DFT results

crystal, system, theory, remark, result
"amorphous mixed oxide of indium, gallium and zinc in the atomic proportions 2:3:1", "O atom (neighbours Ga at 1.83 Å (which has 4 O), Ga at 1.92 Å (5 O), In at 2.40 Å (6 O)), non-defective cell, melt-quench realization 4, spectrum broadened by 1 eV, photon energies calibrated using the experimental ZnO peak", r2SCAN with half a core hole, such values missed their lab check; a learned potential made the glass, O K-edge absorption onset at a cross section of 0.25 Mb 532.01 eV; center of mass of the O K-edge XAS spectrum between 528 and 548 eV 538.90 eV; location of the 1st of 4 maxima in the O K-edge absorption cross-section 534.3 eV; energy of the 2nd of 4 peaks in the O K-edge XANES 537.5 eV; O K-edge absorption peak energy (3rd of 4 peaks) 540.4 eV; O K-edge XANES peak energy (peak 4 of 4) 546.4 eV
"amorphous mixed oxide of indium, gallium and zinc in the atomic proportions 10:1:1", "O atom (neighbours Ga at 2.03 Å (which has 5 O), In at 2.11 Å (6 O), In at 2.16 Å (6 O)), quenched structure 6 without defects, reorganized into a lower-energy form, spectrum broadened by 1 eV, energy scale aligned using the measured ZnO peak", LAK with a full core hole on r2SCAN geometries, such values missed their lab check; a learned potential made the glass, O K-edge absorption onset at a cross section of 0.25 Mb 531.27 eV; center of mass of the O K-edge XAS spectrum between 528 and 548 eV 538.38 eV; location of the 1st of 5 maxima in the O K-edge absorption cross-section 533.3 eV; energy of the 2nd of 5 peaks in the O K-edge XANES 536.5 eV; O K-edge absorption peak energy (3rd of 5 peaks) 539.9 eV; O K-edge XANES peak energy (peak 4 of 5) 542.1 eV
amorphous In-Zn-O with In:Zn = 1:5, "O atom (neighbours Zn at 1.88 Å (which has 3 O), Zn at 1.90 Å (4 O), Zn at 1.92 Å (4 O); 3.35 Å from the defect) at an O vacancy (charge 0; the missing O was bonded to 4 Zn; nearest metals Zn at 1.6 Å, Zn at 1.7 Å, Zn at 1.8 Å, Zn at 2.0 Å and Zn at 3.4 Å), spectrum broadened by 1 eV, photon energies calibrated using the experimental ZnO peak", r2SCAN with a full core hole, such values missed their lab check; a learned potential made the glass, O K-edge absorption onset at a cross section of 0.25 Mb 531.25 eV; center of mass of the O K-edge XAS spectrum between 528 and 548 eV 538.65 eV; location of the 1st of 4 maxima in the O K-edge absorption cross-section 534.9 eV; energy of the 2nd of 4 peaks in the O K-edge XANES 539.1 eV; O K-edge absorption peak energy (3rd of 4 peaks) 544.1 eV; O K-edge XANES peak energy (peak 4 of 4) 546.0 eV
amorphous In-Zn-O with In:Zn = 2:1, "O atom (neighbours In at 2.10 Å (which has 4 O), In at 2.11 Å (5 O), In at 2.17 Å (5 O); 1.89 Å from the defect) at an O vacancy (charge +2; the missing O was bonded to 2 In and 1 Zn; nearest metals In at 2.4 Å, Zn at 2.6 Å, In at 2.8 Å, In at 3.0 Å and In at 3.1 Å), spectrum broadened by 1 eV, photon energies calibrated using the experimental ZnO peak", r2SCAN with half a core hole, such values missed their lab check; a learned potential made the glass, O K-edge absorption onset at a cross section of 0.25 Mb 531.27 eV; center of mass of the O K-edge XAS spectrum between 528 and 548 eV 538.28 eV; location of the 1st of 2 maxima in the O K-edge absorption cross-section 533.3 eV; energy of the 2nd of 2 peaks in the O K-edge XANES 536.9 eV
amorphous Ga-Zn oxide (Ga:Zn = 2:1), "O atom (neighbours Ga at 1.87 Å (which has 4 O), Ga at 1.89 Å (4 O), Ga at 2.15 Å (5 O)), defect-free, quenched sample 5, 1 eV broadening, energy scale calibrated to ZnO's measured peak", LAK with a full core hole on r2SCAN geometries, such values missed their lab check; a learned potential made the glass, O K-edge absorption onset at a cross section of 0.25 Mb 532.62 eV; center of mass of the O K-edge XAS spectrum between 528 and 548 eV 538.49 eV; location of the 1st of 2 maxima in the O K-edge absorption cross-section 534.5 eV; energy of the 2nd of 2 peaks in the O K-edge XANES 538.0 eV
amorphous In-Ga-O with In:Ga = 1:2, "O atom (neighbours Ga at 1.84 Å (which has 4 O), Ga at 1.84 Å (4 O), In at 2.14 Å (7 O)), non-defective cell, melt-quench realization 3, spectrum broadened by 1 eV, photon energies calibrated using the experimental ZnO peak", LAK with a full core hole on r2SCAN geometries, such values missed their lab check; a learned potential made the glass, O K-edge absorption onset at a cross section of 0.25 Mb 532.80 eV; center of mass of the O K-edge XAS spectrum between 528 and 548 eV 538.84 eV; location of the 1st of 3 maxima in the O K-edge absorption cross-section 534.2 eV; energy of the 2nd of 3 peaks in the O K-edge XANES 538.3 eV; O K-edge absorption peak energy (3rd of 3 peaks) 544.4 eV
"InGaZnO4 (amorphous, low density, 5.53 g/cm³)", "O atom (neighbours Ga at 1.86 Å (which has 4 O), In at 2.10 Å (4 O), In at 2.14 Å (5 O)), non-defective cell, melt-quench realization 6, spectrum broadened by 1 eV, photon energies calibrated using the experimental ZnO peak", r2SCAN with a full core hole, such values missed their lab check; a learned potential made the glass, O K-edge absorption onset at a cross section of 0.25 Mb 531.75 eV; center of mass of the O K-edge XAS spectrum between 528 and 548 eV 538.24 eV; energy of the sole O K-edge XANES peak 534.5 eV
amorphous In-Ga-Zn oxide (In:Ga:Zn = 2:1:3), "O atom (neighbours Zn at 1.95 Å (which has 4 O), Zn at 2.02 Å (4 O), In at 2.14 Å (5 O), In at 2.35 Å (5 O)), defect-free, quenched sample 2, 1 eV broadening, energy scale calibrated to ZnO's measured peak", LAK with a full core hole on r2SCAN geometries, such values missed their lab check; a learned potential made the glass, O K-edge absorption onset at a cross section of 0.25 Mb 531.95 eV; center of mass of the O K-edge XAS spectrum between 528 and 548 eV 538.14 eV; location of the 1st of 2 maxima in the O K-edge absorption cross-section 533.7 eV; energy of the 2nd of 2 peaks in the O K-edge XANES 540.7 eV
"amorphous mixed oxide of indium, gallium and zinc in the atomic proportions 3:2:1", "O atom (of a hydroxyl; neighbours Zn at 2.03 Å (which has 3 O), In at 2.23 Å (6 O); H at 0.985 Å; 0.98 Å from the defect) at interstitial H (charge +1; as a hydroxyl; nearest metals Zn at 2.4 Å, In at 2.6 Å, Zn at 2.8 Å, Ga at 3.2 Å and Ga at 3.4 Å), spectrum broadened by 1 eV, photon energies calibrated using the experimental ZnO peak", r2SCAN with half a core hole, such values missed their lab check; a learned potential made the glass, O K-edge absorption onset at a cross section of 0.25 Mb 532.88 eV; center of mass of the O K-edge XAS spectrum between 528 and 548 eV 539.73 eV; location of the 1st of 3 maxima in the O K-edge absorption cross-section 534.4 eV; energy of the 2nd of 3 peaks in the O K-edge XANES 540.6 eV; O K-edge absorption peak energy (3rd of 3 peaks) 545.0 eV
amorphous In-Zn oxide (In:Zn = 1:1), "O atom (neighbours Zn at 1.94 Å (which has 4 O), Zn at 1.98 Å (5 O), In at 2.11 Å (5 O), In at 2.21 Å (6 O)), defect-free, quenched sample 6, 1 eV broadening, energy scale calibrated to ZnO's measured peak", r2SCAN with a full core hole, such values missed their lab check; a learned potential made the glass, O K-edge absorption onset at a cross section of 0.25 Mb 532.23 eV; center of mass of the O K-edge XAS spectrum between 528 and 548 eV 538.60 eV; location of the 1st of 3 maxima in the O K-edge absorption cross-section 534.2 eV; energy of the 2nd of 3 peaks in the O K-edge XANES 537.1 eV; O K-edge absorption peak energy (3rd of 3 peaks) 544.7 eV
amorphous Ga-Zn-O with Ga:Zn = 1:5, "O atom (neighbours Ga at 1.87 Å (which has 4 O), Zn at 1.89 Å (3 O), Zn at 1.99 Å (4 O), Zn at 2.37 Å (4 O); 2.66 Å from the defect) at an O vacancy (charge +2; the missing O was bonded to 1 Ga and 2 Zn; nearest metals Zn at 2.2 Å, Zn at 2.3 Å, Ga at 2.7 Å, Ga at 3.1 Å and Zn at 3.3 Å), spectrum broadened by 1 eV, photon energies calibrated using the experimental ZnO peak", r2SCAN with a full core hole, such values missed their lab check; a learned potential made the glass; includes a lasting rearrangement of the glass, O K-edge absorption onset at a cross section of 0.25 Mb 532.20 eV; center of mass of the O K-edge XAS spectrum between 528 and 548 eV 538.85 eV; location of the 1st of 2 maxima in the O K-edge absorption cross-section 534.6 eV; energy of the 2nd of 2 peaks in the O K-edge XANES 542.4 eV